DFT results

We ran r2SCAN on Ti3CoPt2Si3 (space group P3m1) (+2% biaxial strain in the (0001) plane, other dimensions held) and found that its mean nearest-neighbor separation is 2.493 angstrom, its minimum first-shell distance around Co is 2.433 angstrom and its longest Co bond length in the first coordination shell is 2.742 angstrom.
We ran PBEsol on ordered GaAs0.875Sb0.125 (space group No. 146) (same cell size and shape as In8As7Sb) and found that its mean nearest-neighbor separation is 2.526 angstrom and its average distance from the Ga site to its 4 nearest neighbors is 2.665 angstrom.
We ran r2SCAN on LuBiO2 (space group No. 166) (under uniaxial strain of +1.5% in the [0001] direction, other dimensions fixed) and found that its mean nearest-neighbor separation is 2.300 angstrom, its minimum first-shell distance around O is 2.259 angstrom and its longest O bond length in the first coordination shell is 2.423 angstrom.
We ran r2SCAN on Co3Cu2Pd2Ni (space group No. 115) (same cell size and shape as Co3Pt2Pd2Ni) and found that its mean nearest-neighbor separation is 2.625 angstrom and its average distance from the Cu site to its 12 nearest neighbors is 2.657 angstrom.
When NiIn5 (space group No. 140) ((001) in-plane biaxial strain of +1.5%, no out-of-plane cell relaxation) is calculated with r2SCAN, the mean nearest-neighbor separation is 2.855 angstrom, the minimum first-shell distance around Ni is 2.706 angstrom and the longest Ni bond length in the first coordination shell is 2.930 angstrom.
We ran r2SCAN on ScGa2Al2 (space group No. 139) (remark: doubtful: two programs disagree under PBEsol) and found that its mean nearest-neighbor separation is 2.584 angstrom, its unit-cell edge length a is 4.004 angstrom, its c-axis lattice parameter is 11.12 angstrom and its average distance from the Sc site to its 16 nearest neighbors is 3.247 angstrom.
We ran r2SCAN on RbInBiH (space group P3m1) (on the lattice of RbGaBiH) and found that its mean nearest-neighbor separation is 2.295 angstrom and its mean first-shell distance at the In site is 1.809 angstrom.
When V4AuAsO2 (space group No. 187) (same cell size and shape as Ti4AuAsO2) is calculated with r2SCAN, the mean nearest-neighbor separation is 2.239 angstrom and the average distance from the V site to its 3 nearest neighbors is 2.060 angstrom.
We ran PBEsol on WNi7 (space group No. 225) (under uniaxial strain of +2.4% in the [111] direction, other dimensions fixed) and found that its mean nearest-neighbor separation is 2.495 angstrom, its minimum first-shell distance around W is 2.495 angstrom and its longest W bond length in the first coordination shell is 2.535 angstrom.
We ran r2SCAN on Ni3In (space group No. 139) and found that its mean nearest-neighbor separation is 2.584 angstrom, its unit-cell edge length a is 3.800 angstrom, its c-axis lattice parameter is 7.003 angstrom and its average distance from the In site to its 12 nearest neighbors is 2.618 angstrom.
When Pt7LiCu4 (space group No. 25) (same cell size and shape as Ni7LiCu4) is calculated with PBEsol, the mean nearest-neighbor separation is 2.386 angstrom and the average distance from the Pt site to its 12 nearest neighbors is 2.500 angstrom.
We ran PBEsol on Pd5Co2SiGe3 (space group No. 156) (same cell size and shape as Ni5Co2SiGe3) and found that its mean nearest-neighbor separation is 2.312 angstrom and its mean first-shell distance at the Pd site is 2.530 angstrom.
We ran r2SCAN on W2Ru5Ni (space group Amm2) (+2% biaxial strain in the (001) plane, other dimensions held) and found that its mean nearest-neighbor separation is 2.682 angstrom, its minimum first-shell distance around Ni is 2.674 angstrom and its longest Ni bond length in the first coordination shell is 2.775 angstrom.
We ran PBEsol on CsGeBiCl6 (space group P312) (on the lattice of CsGeBiBr6) and found that its mean nearest-neighbor separation is 2.827 angstrom and its average distance from the Cl site to its 2 nearest neighbors is 2.726 angstrom.
We ran r2SCAN on VRuFeIn (space group No. 216) (same cell size and shape as TaRuFeIn) (remark: doubtful) and found that its mean nearest-neighbor separation is 2.693 angstrom and its average distance from the V site to its 8 nearest neighbors is 2.693 angstrom.
We ran HSE06 on HgGa4As4S (space group R3m) (+2.4% biaxial strain in the (10-10) plane, other dimensions held) and found that its mean nearest-neighbor separation is 2.464 angstrom, its minimum first-shell distance around Hg is 2.601 angstrom and its longest Hg bond length in the first coordination shell is 2.656 angstrom.